Calculated properties

Sn7Ge in I-42m; GGA-PBEsol; density of states within about 0.2 eV of the Fermi energy 0.515 states/eV per atom
tetragonal Rb$_2$SrMgBi$_2$ in P$\bar{4}$m2, on the lattice of Cs2SrMgBi2; GGA-PBEsol; calculated minimum direct band gap 0.435 eV
trigonal Ca$_2$MgTe$_3$ in P$\bar{3}$m1; M08-HX; calculated band gap 4.68 eV
cubic Pt$_6$GaSb in Fm$\bar{3}$m; SG4; incompressibility 242 GPa